CuZn2O3 (space group P3m1); LDA; electronic density of states near the Fermi level (within about 0.2 eV) 0.478 states/eV per atom
GaNbC2 (space group P63mc); HSE06; computed min. direct gap 1.170 eV
BaSb2 (space group P21/m), +2.4% [001] uniaxial strain, lateral dimensions fixed; PET-MAD-S 1.6 (machine-learned potential) (remark: doubtful: it relaxed to a cell whose proportions differ from the given one's by over 8%); total energy per atom referenced to zero strain 2.395 meV per atom; uniaxial stress σ (positive in tension) 0.865 GPa
ZrMoN2 (space group P-6m2); RPBE; electronic density of states near the Fermi level (within about 0.2 eV) 0.412 states/eV per atom; ⟨vF⟩ 4.383 10⁵ m/s
SnPt2S2Te3Se, 2D sheet, -1.2% uniaxial strain along the shortest lattice vector; r2SCAN+rVV10; hole effective mass mh* harmonically averaged over directions 0.603 m0; total energy per atom referenced to zero strain 1.373 meV per atom; uniaxial stress (tension positive) -0.852 N/m
Co2GeSi (space group P21), (001) biaxial strain, ε = +1%; PBEsol; unit-cell edge length a 4.519 angstrom; lattice parameter b 4.521 angstrom; unit-cell parameter c 4.448 angstrom; D_calc 7.988 g/cc; average nearest-neighbor distance ⟨dNN⟩ 2.324 angstrom; minimum first-shell distance around Si 2.298 angstrom
W2Se3S (space group Cm), (001) biaxial strain, ε = +0.8%; r2SCAN+D3(BJ); average volume per atom 20.2 Å3/atom
SrPbZr2O6 (space group I-42m), (001) biaxial strain, ε = -1.5%; PBE (remark: doubtful); average electron effective mass 0.51 m0
ErGa2 (space group P6/mmm); SCAN; electronic density of states near the Fermi level (within about 0.2 eV) 0.764 states/eV per atom; ⟨vF⟩ 3.656 10⁵ m/s; degree of spin polarisation around EF -54.45 %; largest local spin magnetic moment μ_spin 2.994 μ_B
CaHgSnSe3 (space group P-6), lattice fixed to that of CaHgGeSe3; TASK; average electron effective mass 2.15 m0
tin monocarbide (space group P3m1), under 4.5 GPa; PET-MAD-S 1.6 (machine-learned potential); average volume per atom 15.6 Å3/atom
Ga2PAs (space group Cm), +1.5% uniaxial deformation along [100]; PBEsol; total energy per atom referenced to zero strain 1.667 meV per atom; uniaxial stress σ (positive in tension) 1.787 GPa
Li2FeCuO4 (space group I-4m2), -0.5% uniaxial deformation along [001]; PBEsol; electronic density of states near the Fermi level (within about 0.2 eV) 0.559 states/eV per atom; degree of spin polarisation around EF -25.49 %; largest local spin magnetic moment μ_spin 2.793 μ_B; total energy per atom referenced to zero strain 0.064 meV per atom; uniaxial stress σ (positive in tension) -0.514 GPa
strontium nitride fluoride (space group R-3m); PBE; lowest zone-center optical phonon frequency (negative if imaginary) 101.9 cm^-1; orientationally averaged electronic relative permittivity εr,∞ 4.659; mean long-wavelength refractive index 2.159
cubic perovskite BaMoO3 (space group Pm-3m), at 6 GPa; PBEsol; average volume per atom 12.5 Å3/atom
Co12Zn2Sb3P4 (space group P-6); PBE; average volume per atom 13.0 Å3/atom
K2MgNiF6 (space group Fm-3m), under 5 GPa; PET-OMat-S (machine-learned potential); average volume per atom 12.6 Å3/atom
HfPtS4 (space group P2/m), +1.2% biaxial strain in the (100) plane; rev-vdW-DF2; longest Pt bond length in the first coordination shell 2.451 angstrom; ε⊥ (normal to the (100) plane) -1.099 %
Li2ClBr (space group R-3m); LDA; average volume per atom 17.0 Å3/atom
Ag2InVO5 (space group P4mm); PBE (remark: doubtful); electronic density of states near the Fermi level (within about 0.2 eV) 0.201 states/eV per atom
ferrous selenide (space group Cmme), +3% uniaxial deformation along [010]; r2SCAN+rVV10; net magnetization 0.00 μ_B/atom
GeSiO4 (space group Cmmm), +1.12% shear strain between [001] and [100]; r2SCAN; lowest zone-center optical phonon frequency (negative if imaginary) 194.9 cm^-1
RuIrSi4 (space group P4/mmm), (110) biaxial strain, ε = -1%; PBE; average volume per atom 15.4 Å3/atom
wurtzite SiGe (space group P63mc); WC; computed bandgap energy 0.34 eV [experiment: Si0.5Ge0.5 (alloy, amorphous): optical gap 1.43 eV (film, hydrogenated a-Si,Ge:H, about 50 at.% Ge, magnetron sputtered, Tauc plot)]